- β-Si3N4(0001) with respective NH2 and NH surface densities of 6.0 and 6.0 nm⁻², reaction N-H* + Sn(iPr)(NMe2)3 → N-Sn(iPr)(NMe2)2* + HNMe2 (first ligand exchange), A_cell = 1.50 nm²: HSE06-D3(BJ)//r²SCAN+rVV10 position of the reacted slab's lowest empty electronic state relative to E_vac after release of any product gas -0.84 eV
- aqueous-phase rupture of the Hf–N linkage in Hf(OH)3-NH2, a molecular model of surface-oxidised hafnium nitride, by water alone, pure-water hydrolysis, 3 explicit water molecules added: ωB97M-V/SMD//B3LYP-D4 (remark: this method missed its lab check; includes the metal's uptake of water; the metal may hold too few waters) electronic energy change on forming the reactant complex from the isolated reactants -178.4 kJ/mol, TS electronic energy relative to free reactants (Hf-N bond breaking) -137.9 kJ/mol, electronic energy of the post-reactive complex measured from the reactants at infinite separation -170.6 kJ/mol
- HfSiO4 (hafnium(IV) silicate) (I41/amd, #141), defect pair of a Si antisite on the Hf site and B substituting for Si, charge -2, spin 1/2, about Cs symmetry, nucleus: O with 1 B at 1.54 Å, 1 Si at 1.75 Å and 1 Hf at 2.20 Å, 1.75 Å from the atom with the most spin, mean of 2 alike: DD-PBE0 on HSE06 geometries ¹⁷O isotropic hyperfine coupling constant -15.6 MHz, ¹⁷O anisotropic HFCC A_aniso (A∥ = A_iso + 2A_aniso) -5.79 MHz, ¹⁷O quadrupole coupling constant 4.81 MHz, spin-up minus spin-down electron count in the atom's Voronoi cell 0.030 electrons
- Ru2Al3 (I4/mmm, #139), Os diffusing by the vacancy mechanism, substituting for Al, as a complex with a vacant Al site: RPBE on r²SCAN geometries (remark: the same calculation in r2SCAN missed its lab check; an upper bound) activation energy of diffusion at a fixed vacancy concentration 0.36 eV
- Ir(111), with a quarter layer of O in fcc hollows (2×2), Al atom (in C3H9AlN; bonded to N, and to O and 2 Ir of the surface) of reacted AlH3(NMe3) (split into C3H11AlN (on Ir and O) and H (on Ir)), coverage 0.98 per nm²: PBEsol ΔSCF on r²SCAN+rVV10 geometries (remark: its lab check passed, but had no case like this; its calibration, in a metal, may not carry over; other products may be lower) binding energy of the Al 2p3/2 photoemission line (zero at the Fermi level, calibrated using one measured line) 73.00 eV
- a-Ga-Zn-O (cation ratio Ga:Zn = 1:5), Zn atom (bonded to 4 O; 3.18 Å from the defect) at interstitial H (charge -1; as H on metal; nearest metals Zn at 1.6 Å, Ga at 2.6 Å, Zn at 2.7 Å, Zn at 3.0 Å and Ga at 3.0 Å): r2SCAN meta-GGA (remark: not checked against measurements; a learned potential made the glass; usually not the lowest form at this charge; includes a lasting rearrangement of the glass; without the cell's charged background, about 0.2 eV higher per unit of positive charge; with the core hole its sign may differ) initial-state Zn 1s core-level shift (CLS) from the mean Zn binding energy in the defect-free film -0.17 eV, initial-state contribution to the Zn 1s binding energy shift, referenced to the same atom with no defect present 0.07 eV
- a-In-Zn-O (cation ratio In:Zn = 1:3), O atom (neighbours Zn at 1.95 Å (which has 5 O), Zn at 2.00 Å (4 O), In at 2.11 Å (5 O), In at 2.28 Å (5 O); 3.44 Å from the defect) at an O vacancy holding one H (charge -1; as H on metal; the missing O was bonded to 1 In and 3 Zn; nearest metals Zn at 1.9 Å, Zn at 2.0 Å, Zn at 2.1 Å, In at 2.2 Å and Zn at 3.1 Å): LAK ΔSCF on r²SCAN geometries (remark: not checked against measurements; a learned potential made the glass; it may ionize in a larger cell; metals trap two of the electrons, and in HSE06 such forms are almost never as stable as charge +1; without the cell's charged background, about 0.2 eV higher per unit of positive charge) O 1s core-level binding energy shift relative to the O average in the defect-free film -0.42 eV
- amorphous In-Ga-Zn oxide (In:Ga:Zn = 4:1:1), Zn atom (bonded to 3 O; to 4 O without the defect; 2.50 Å from the defect) at an O vacancy holding one H (charge +1; as H on metal; the missing O was bonded to 2 In, 1 Ga and 1 Zn; nearest metals Ga at 1.9 Å, In at 2.3 Å, Zn at 2.5 Å, In at 2.7 Å and In at 3.9 Å): r2SCAN meta-GGA (remark: not checked against measurements; a learned potential made the glass; without the cell's charged background, about 0.2 eV higher per unit of positive charge; with the core hole its sign may differ) initial-state Zn 1s core-level shift (CLS) from the mean Zn binding energy in the defect-free film 0.74 eV, initial-state contribution to the Zn 1s binding energy shift, referenced to the same atom with no defect present 0.94 eV
- diamond-cubic Ge (Fd-3m), W on Ge's site, at the measured lattice, charge -1, spin 1/2, about D2d symmetry, nucleus: Ge with 4 Ge at 2.45 Å, 4.01 Å from the atom with the most spin, mean of 4 alike: r²SCAN on HSE06 geometries (remark: the isotropic part lacks core polarization) ⁷³Ge isotropic HF parameter a -19.3 MHz, anisotropic ⁷³Ge hyperfine coupling constant b (A∥ = a + 2b) -1.07 MHz
- monoclinic ZrO2 (P21/c), F on O's site next to Si on Zr's site, charge 0, spin 1/2, on the O site with 4 Zr at a mean 2.21 Å, about C1 symmetry, nucleus: Si with 3 O at 1.66 to 1.68 Å, part of the defect and with the most spin: DD-PBE0 on HSE06 geometries (remark: this charge is never the stable one; the isotropic part lacks core polarization) ²⁹Si Fermi contact term -1570 MHz, axial component b of the ²⁹Si hyperfine tensor (A∥ = a + 2b) -60.7 MHz
- slab model of the monoclinic Hf0.5Zr0.5O2 (010) surface (P21/c, free-standing, 6 cation layers), Hf and Zr ordered in alternating planes, 2 × (O → 2 F) per face per 27 Å² surface cell: one-shot HSE06 on r²SCAN+rVV10 orbitals and geometries (remark: this method missed its lab check; the k-mesh can miss a band edge) depth of the bulk valence band maximum below the higher of the two surface vacuum levels 9.78 eV, bulk-referenced IP of the surface with the lower vacuum energy 8.95 eV
- amorphous InGaZnO4 of low density (4.75 g/cm³), O atom (bonded to 2 In and 1 Ga; 3.85 Å from the defect) at an O vacancy with one H 4.1 Å away (charge +1; as H on metal; the missing O was bonded to 2 Ga and 1 Zn; the metals nearest to the vacant site are Zn at 2.0 Å, Ga at 2.5 Å, Ga at 3.3 Å, In at 3.6 Å and In at 3.7 Å): HSE06 on r²SCAN geometries (remark: such values missed their lab check; a learned potential made the glass; includes a lasting rearrangement of the glass) ¹⁷O C_Q 4.79 MHz
- RhSi (rhodium monosilicide) (Pnma, #62), vanadium substituting for Si: PBEsol on r²SCAN geometries (remark: not checked against measurements) defect formation energy of dissolved V, chemical potentials fixed by bulk V and bulk Si 2.43 eV
- gas-phase dissociation MgCl(OtBu) → MgCl + OtBu: CCSD(T)//ωB97X-D3(BJ) (remark: not checked against measurements) bond dissociation energy (BDE) at 0 K 4.29 eV
- polar orthorhombic hafnium(IV) oxide (Pca21, #29), defect pair of Mg substituting for Hf and La substituting for Hf, charge 0, spin 1/2, about C1 symmetry, nucleus: Hf with 7 O at 2.02 to 2.25 Å, 4.59 Å from the atom with the most spin: DD-PBE0 on HSE06 geometries (remark: the electron may be partly the host's own) spin-up minus spin-down electron count in the atom's Voronoi cell 0.002 electrons
- the reaction CH3CH2C* → CH3CHC* + H* on Si-terminated Mo5Si3(110): RPBE//rev-vdW-DF2 (remark: not checked against measurements) ΔE_rxn (species adsorbed separately) 0.12 eV
- Mo(110) with one threefold-site O atom per two top-layer Mo atoms (2×1 periodicity), surface O atom (bonded to 3 Mo, and to Hf of the adsorbate; 0.3 Å above the adsorbate-free surface's top heavy atom) beside reacted Hf(MeCp)2Me(OMe) (split into C13H17HfO (on Mo and O) and CH3 (on Mo)), θ = 0.55 nm⁻²: r²SCAN on r²SCAN+rVV10 geometries (remark: other products may be lower) net Bader charge of the oxygen atom in the ground state -1.24 e, atoms-in-molecules (AIM) charge on O with the core vacancy present and its charge counted -0.82 e
- Al(N(CH3)2)3 adsorbed on Al-terminated RuAl(100) precovered with 14.9 Al per nm², slab cell with a surface area of 1.61 nm²: rev-vdW-DF2 (remark: the surface itself rearranges; the layer is metastable) net Bader charge of the adsorbate -0.40 e, change in work function due to adsorption -0.62 eV, largest harmonic frequency of the adsorbed species 3041 cm⁻¹
- diamond cubic elemental silicon, interstitial Mg atom, charge +1, spin 1/2, about Td symmetry, nucleus: Si with 4 Si at 2.34 to 2.35 Å, 4.84 Å from the atom with the most spin, mean of 4 alike: DD-PBE0 on HSE06 geometries (remark: probably depends on the cell's size; sensitive to the k-mesh) spin-up minus spin-down electron count in the atom's Voronoi cell 0.026 electrons
- α-Al2O3 (R-3c), Zr on Al's site, net spin 0 μB at charge +1 and 1 μB at charge 0: HSE06 hybrid DFT (remark: such values missed their lab check) reorganisation energy λ for q = +1, starting at the q = 0 equilibrium geometry 1.17 eV, dimensionless Huang–Rhys coupling constant S for the defect relaxing in charge state +1 from its charge 0 geometry 14, effective phonon frequency ħΩ for charge state +1 in the +1/0 configuration coordinate diagram 73 meV, reorganisation energy λ for q = 0, starting at the q = +1 equilibrium geometry 1.17 eV, dimensionless Huang–Rhys coupling constant S for the defect relaxing in charge state 0 from its charge +1 geometry 15, effective phonon frequency ħΩ for charge state 0 in the +1/0 configuration coordinate diagram 72 meV
- cubic BN (F-43m) containing 5.3×10²¹ cm⁻³ substitutional S on N sites (6.25% site fraction), periodic neutral impurities, r2SCAN lattice of the undoped host: r2SCAN meta-GGA (remark: not checked against measurements) ⟨Δa/a⟩ expected on full cell relaxation 1.773 %, Δa/a per unit doping concentration 3.34 Å3, calculated ΔEg from dopant-induced strain only -0.070 eV
- pristine Rh(111), ordered monolayer of the phosphonic acid C2H7O3P (R-PO(OH)2 → RPO3H* + ½ H2, R = ethyl), 1-molecule cell, 4.02 molecules/nm²: optB88-vdW on rev-vdW-DF2 geometries (remark: not checked against measurements; noisy by about 0.05 eV) surface work function prior to functionalisation 5.46 eV
- amorphous multicomponent oxide with In, Ga and Zn cations in a mole ratio of 2:3:1, Ga atom (bonded to 5 O at 1.88 to 1.99 Å), defect-free, melt-quenched sample 5: LAK on r²SCAN geometries (remark: such values missed their lab check; a learned potential made the glass) ⁷¹Ga C_Q 19.4 MHz
- additional indium atom in the amorphous TiB2 matrix, starting positions at the largest voids, after relaxation, mean over sites: PBEsol on r²SCAN geometries (remark: the same calculation in r2SCAN missed its lab check; a learned potential made the glass; some hops end in hardly any well; the glass settled further at some sites; single hops understate the barrier to diffusion) Em of the easiest single hop 3.19 eV